HfSiAs (P4/nmm)
functional: Eliashberg theory (on r2SCAN's linear response, with PBEsol's spin-orbit correction)
product of λ and the phonons' mean square energy in r2SCAN, with any correction for spin-orbit coupling: 232 meV²
logarithmic mean energy of the phonons that couple in r2SCAN, with any correction for spin-orbit coupling: 18.8 meV

Ti3SiO (Cmcm)
functional: r2SCAN meta-GGA
product of λ and the phonons' mean square energy in r2SCAN, with any correction for spin-orbit coupling: 327 meV²
logarithmic mean energy of the phonons that couple in r2SCAN, with any correction for spin-orbit coupling: 29.6 meV

D019 lanthanum trialuminide
functional: r2SCAN meta-GGA
product of λ and the phonons' mean square energy in r2SCAN, with any correction for spin-orbit coupling: 192 meV²
logarithmic mean energy of the phonons that couple in r2SCAN, with any correction for spin-orbit coupling: 21.5 meV
thermodynamic critical field at 0 K: 0 mT

tetragonal ZrIn (P4/mmm)
functional: r2SCAN meta-GGA
product of λ and the phonons' mean square energy in r2SCAN, with any correction for spin-orbit coupling: 91 meV²
logarithmic mean energy of the phonons that couple in r2SCAN, with any correction for spin-orbit coupling: 14.2 meV
depairing current density without defects: 0.00 MA/cm²